r2SCAN+rVV10 gives Tl3DyTm2Se6 in C2/m a ΔEf of -1.60 eV per atom.